First-principles data

r2SCAN+rVV10 gives a freestanding corundum-type Ga2O3 (α phase, R-3c) nanosheet with (10-10) faces and a thickness of 13 cation layers (pristine surface, indexed using lattice parameters 5.0, 5.0 and 13.4 Å) (remark: not checked against measurements) a mean cation Bader charge QB in cation layer 7 from the surface, averaged over the upper and lower faces of 1.98 e. binary-encounter-Bethe (BEB) theory on G0W0 levels//ωB97X-D3(BJ) predicts that gaseous Nb(NH2)2 (name: diamidoniobium) (remark: not checked against measurements) has a peak electron-impact TICS of 12.9 Å² and an electron energy at the peak of the ionisation cross section of 66 eV. HISS gives Bi on Y's site in cubic Y2O3 [Ia-3] (on the Y site with 6 O neighbours at a mean 2.28 Å, net spin 1 μB at charge +1 and 0 μB at charge 0) (remark: one charge is never the lowest (negative U); this method missed its lab check) a donor level (+/0) above Ev of 2.15 eV and a donor level (+/0) below Ec of 4.27 eV. RPBE//rev-vdW-DF2 predicts that the reaction Ru(acac)2(CO)2* + O* → Ru(acac)(CO)2* + CH3C(O)2CHC(CH3)O* on Ru(10-11) (acac: acetylacetonate) (remark: the saddle is only one stage's, and another may be higher; the barrier may be far too high, as the path may not begin at the reactant's lowest pose; DFT didn't follow the whole path) has an activation barrier from reactants adsorbed at infinite separation of 1.60 eV. r2SCAN gives a vacancy of W next to interstitial H in 2H-WSe2 [P63/mmc] (2H polytype, at the measured lattice, charge -2, Cs but nearly C2v symmetry, atom: the defect's H, with 2 W as neighbours) an on-site IFC along the stiffest principal axis (rest of the lattice fixed) of 5.66 eV/Å², an intermediate principal value of the onsite force-constant tensor Φii (all other atoms clamped) of 5.21 eV/Å², an on-site force constant along the softest direction (all other atoms fixed) of 2.51 eV/Å² and a H − D isotopic difference in harmonic zero-point vibrational energy (ZPVE) of 59 meV. HSE06 on r2SCAN+rVV10 geometries gives an α-In2Se3-structured AlInSSe2 monolayer ordered Se-Al-S-In-Se from its bottom face (reversed form (fourfold metal above) on the polar form's lattice, polar form being the one with its fourfold metal below) (remark: not checked against measurements) a ΔE relative to the polar phase of 283.50 meV per 5-atom cell and an electrostatic potential offset of the upper vacuum from the lower vacuum of 1.801 V. LAK on r2SCAN geometries predicts that an H atom (of a hydroxyl; nearest O at 0.986 and 1.72 Å; its O has In at 2.25 Å (which has 3 O), In at 2.27 Å (6 O), In at 2.34 Å (6 O)) at interstitial H (charge -1; as a hydroxyl; nearest metals In at 2.3 Å, Zn at 2.5 Å, In at 2.5 Å, In at 2.7 Å and Zn at 3.0 Å) in amorphous indium gallium zinc oxide with an atomic ratio of In:Ga:Zn = 5:1:3 (remark: such values missed their lab check, which had only other elements; a learned potential made the glass; metals trap two of the electrons, and in HSE06 such forms are almost never as stable as charge +1; includes a lasting rearrangement of the glass) has a C_Q (e²qQ/h) of ²H of 0.229 MHz and an EFG asymmetry parameter η of 0.05. HSE06 on r2SCAN geometries gives the F-43m InSb host with yttrium incorporated at 3.12% of the indium lattice positions (4.5×10²⁰ cm⁻³) (periodically repeated neutral impurity, at the pure host's r2SCAN+rVV10 lattice constants, SOC not included) (remark: not checked against measurements) a dopant scattering strength for electrons 0.74 eV from the band edge at scattering vector 0.83 Å⁻¹, as rms matrix element times cell volume of 120 eV Å³. RPBE//rev-vdW-DF2 gives the elementary step SiH4* → SiH3* + H* on NbSi2(10-12) (Si termination) with CH3O pre-adsorbed at 7.8 per nm² (lateral cell area: 1.53 nm²) (remark: the surface itself rearranges; the layer rearranges into a higher form than its reference, and a lower one may exist; no saddle was found on the path) a maximum of the proposed path's energy profile (separately adsorbed products set to zero) of 0.40 eV and a highest energy on the proposed pathway, relative to the vapor-phase reactant of 1.30 eV. r2SCAN on HSE06 geometries gives Ge on Zr's site next to interstitial O in monoclinic ZrO2 [P21/c] (charge +1, spin 1/2, about C1 symmetry, nucleus: O with 1 O at 1.32 Å, 1 Ge at 1.97 Å and 2 Zr at 2.56 to 2.83 Å, part of the defect, 1.32 Å from the atom with the most spin) (remark: in a test radical the isotropic part was over 25% off the all-electron value) a ¹⁷O A_iso of -58.4 MHz and an electron–nuclear dipolar coupling constant T for ¹⁷O (A∥ = A_iso + 2T) of -77.3 MHz. r2SCAN+rVV10 gives copper substituting for aluminum in ordered AlSb0.75As0.25 [P-43m, #215] (ordered alloy) (remark: the spin is unsure) a number of singly occupied orbitals in the -1 charge state of 1 and a number of singly occupied orbitals in the -2 charge state of 0.0. HSE06 predicts that Te on Si's site near the interface of pseudomorphic Si0.75Ge0.25 on Si(001) (distance from interface 1 into Si0.75Ge0.25 = 2.1 Å, 4 bonds to Si) (remark: one site in one model; includes a wider rearrangement of the stack; this method missed its lab check) has a defect transition level above the valence band of Si0.75Ge0.25 for charge +2 → +1, without lattice relaxation after the transition of 0.54 eV, a structural relaxation energy after vertical charging, q = +2 to q = +1 of 0.03 eV, a defect transition level above the valence band of Si0.75Ge0.25 for charge +1 → +2, without lattice relaxation after the transition of 0.48 eV, a structural relaxation energy after vertical charging, q = +1 to q = +2 of 0.02 eV and a mass-weighted displacement ΔQ between charge states +2 and +1 of 0.5 amu^½ Å. r2SCAN+rVV10//rev-vdW-DF2 gives the reaction C2H4* → CH2CH* + H* on Al-terminated NiAl(100) (remark: not checked against measurements) a ΔrE for separately adsorbed species of 0.05 eV. optB88-vdW//rev-vdW-DF2 gives the reaction H2O* + Br* → HBr* + OH* on Mo(321) precovered with 6.3 Br per nm² (lateral cell area: 1.11 nm²) (remark: the same calculation in rev-vdW-DF2 missed its lab check on clean surfaces' barriers; the saddle has no imaginary mode on a rigid slab; the saddle is mainly another motion than the bond's breaking; it binds differently on the clean surface) a difference in gas-referenced transition-state energy between the covered and clean surfaces (covered − clean) of 0.91 eV. ωB97M-V/C-PCM//B3LYP-D4 predicts that the reaction of CH3C(O)OOH with SiF3(SiH2CH3) in water to give CH3COOH and SiF3(OSiH2CH3) (undissociated species, c = 1 mol/L, pure H2O as implicit solvent only) (remark: checked against only a few measurements) has a ΔG at 25 °C of -549.5 kJ/mol. HSE06 on r2SCAN geometries gives a Zn atom (neighbours O at 1.88, 2.05, 2.07 and 2.41 Å; H at 1.80 Å; nearest metal In at 2.83 Å; 1.8 Å from the defect) at an O vacancy holding one H (charge -1; as H on metal; the missing O was bonded to 1 Ga and 2 Zn; nearest metals Zn at 1.6 Å, Ga at 1.6 Å, Zn at 2.6 Å, Zn at 2.7 Å and Zn at 3.4 Å) in amorphous indium gallium zinc oxide with an atomic ratio of In:Ga:Zn = 2:1:1 (remark: such values missed their lab check; a learned potential made the glass; it may ionize in a larger cell; metals trap two of the electrons, and in HSE06 such forms are almost never as stable as charge +1) a ⁶⁷Zn NMR quadrupolar coupling parameter C_Q of 32.5 MHz and an EFG asymmetry parameter η of 0.46.